DFT results

formula; space group; theory; remark; result
BaSn; Cmcm; HSE06 with spin–orbit coupling; -; "intrinsic electrical conductivity divided by the relaxation time at 300 K 59 ×10¹⁸ per Ω m s; intrinsic electrical conductivity divided by the relaxation time at 600 K 60 ×10¹⁸ per Ω m s; intrinsic electrical conductivity divided by the relaxation time at 900 K 64 ×10¹⁸ per Ω m s"
MgBeSi2P4; I-4; r2SCAN with spin–orbit coupling; -; "σ_aa/τ at zero doping and T = 900 K 0.00068 ×10¹⁸ per Ω m s; σ_cc/τ at zero doping and T = 900 K 0.00053 ×10¹⁸ per Ω m s"
Ti2InC MAX phase; -; r2SCAN with spin–orbit coupling; The undoped crystal's own electrons and holes change the coefficient by 10 μV/K or more up to 10²¹ per cm³ at 300 K, up to 10²¹ at 600 K and up to 10²¹ at 900 K, and the second set's often at heavier doping and lower temperature too. Those values hang on the overlap, and on giving electrons and holes the same relaxation time. r2SCAN can close a real gap. HSE06 gives these bands no gap; "σ_aa/τ at zero doping and T = 300 K 370 ×10¹⁸ per Ω m s; σ_aa/τ at zero doping and T = 600 K 370 ×10¹⁸ per Ω m s; σ_aa/τ at zero doping and T = 900 K 370 ×10¹⁸ per Ω m s; σ_cc/τ at zero doping and T = 300 K 67 ×10¹⁸ per Ω m s; σ_cc/τ at zero doping and T = 600 K 69 ×10¹⁸ per Ω m s; σ_cc/τ at zero doping and T = 900 K 71 ×10¹⁸ per Ω m s"
HgCdS2; P-4m2; r2SCAN with spin–orbit coupling; The undoped crystal's own electrons and holes change the coefficient by 10 μV/K or more up to 10¹⁸ per cm³ at 600 K and up to 10¹⁹ at 900 K, and the second set's often at heavier doping and lower temperature too. Those values, of which some even have their sign reversed, hang on the gap, and on giving electrons and holes the same relaxation time. r2SCAN usually makes a gap too narrow. HSE06 gives these bands a gap of 1.22 eV; "intrinsic electrical conductivity divided by the relaxation time at 600 K 0.012 ×10¹⁸ per Ω m s; intrinsic electrical conductivity divided by the relaxation time at 900 K 0.16 ×10¹⁸ per Ω m s"
WGe2; Pnma; HSE06 with spin–orbit coupling; -; "σ_cc/τ at zero doping and T = 300 K 38 ×10¹⁸ per Ω m s; σ_cc/τ at zero doping and T = 600 K 38 ×10¹⁸ per Ω m s; σ_cc/τ at zero doping and T = 900 K 39 ×10¹⁸ per Ω m s"
AuSnAs; C2; r2SCAN with spin–orbit coupling; The undoped crystal's own electrons and holes change the coefficient by 10 μV/K or more up to 10¹⁹ per cm³ at 300 K, up to 10²⁰ at 600 K and up to 10²⁰ at 900 K, and the second set's often at heavier doping and lower temperature too. Those values, of which some even have their sign reversed, hang on the gap, and on giving electrons and holes the same relaxation time. r2SCAN usually makes a gap too narrow. HSE06 gives these bands a gap of 0.14 eV; "undoped electrical conductivity normalised by relaxation time τ (third principal axis, 300 K) 0.41 ×10¹⁸ per Ω m s; undoped electrical conductivity normalised by relaxation time τ (third principal axis, 600 K) 1.4 ×10¹⁸ per Ω m s; undoped electrical conductivity normalised by relaxation time τ (third principal axis, 900 K) 3.1 ×10¹⁸ per Ω m s"
Ca5As4; Cmce; HSE06 with spin–orbit coupling; -; "σ_aa/τ at zero doping and T = 600 K 0.00094 ×10¹⁸ per Ω m s; σ_aa/τ at zero doping and T = 900 K 0.016 ×10¹⁸ per Ω m s; intrinsic b-axis conductivity normalised by the relaxation time τ at 600 K 0.0074 ×10¹⁸ per Ω m s; intrinsic b-axis conductivity normalised by the relaxation time τ at 900 K 0.16 ×10¹⁸ per Ω m s; σ_cc/τ at zero doping and T = 600 K 0.0096 ×10¹⁸ per Ω m s; σ_cc/τ at zero doping and T = 900 K 0.21 ×10¹⁸ per Ω m s"
AgAuP3; C2/m; r2SCAN with spin–orbit coupling; The undoped crystal's own electrons and holes change the coefficient by 10 μV/K or more up to 10¹⁸ per cm³ at 300 K, up to 10¹⁹ at 600 K and up to 10²⁰ at 900 K, and the second set's often at heavier doping and lower temperature too. Those values, of which some even have their sign reversed, hang on the gap, and on giving electrons and holes the same relaxation time. r2SCAN usually makes a gap too narrow. HSE06 gives these bands a gap of 0.56 eV; "intrinsic conductivity per unit relaxation time (σ/τ) along the best-conducting principal axis at T = 300 K 0.072 ×10¹⁸ per Ω m s; intrinsic conductivity per unit relaxation time (σ/τ) along the best-conducting principal axis at T = 600 K 1.1 ×10¹⁸ per Ω m s; intrinsic conductivity per unit relaxation time (σ/τ) along the best-conducting principal axis at T = 900 K 3.3 ×10¹⁸ per Ω m s; undoped σ/τ along the second-best conducting axis at 300 K 0.026 ×10¹⁸ per Ω m s; undoped σ/τ along the second-best conducting axis at 600 K 0.40 ×10¹⁸ per Ω m s; undoped σ/τ along the second-best conducting axis at 900 K 1.3 ×10¹⁸ per Ω m s"